Calculated properties

* oxygen diffusion along the (11-23)[1-100] symmetric tilt grain boundary in hexagonal close-packed ruthenium: RPBE (remark: the same calculation in r2SCAN missed its lab check) migration activation energy Em of the O interstitial along [1-100] 0.59 eV, migration activation energy Em of the O interstitial along [11-2-2] 0.81 eV